First-principles data

With transition-state theory on optB88-vdW//r²SCAN+rVV10 (no better than guessing on published processes), we obtain for the initial uptake of bis(acetylacetonato)dioxomolybdenum with no inhibitor on TiN(111), with a full layer of O in the places of the next N, and H on one O in three versus amorphous Si3N4 with 4.3 NH2 and 4.3 NH per nm² (precursor partial pressure 10 Pa) (remark: r2SCAN+rVV10 missed its lab check on sticking probabilities; first steps on ideal surfaces, not a film's selectivity; one patch of a glass that a learned potential made; the limits are for a further step that takes 1 s or no time; the slab has a lower form; this approach missed its lab check on selectivity; uptake on Si3N4 may be too low; uptake on oxidised TiN may be too low) a lower limit of log10(uptake rate on oxidized TiN / uptake rate on Si3N4) at 250 °C of -5.1 and an upper bound on log10(rox-TiN/r_Si3N4) at 250 °C of 0.8.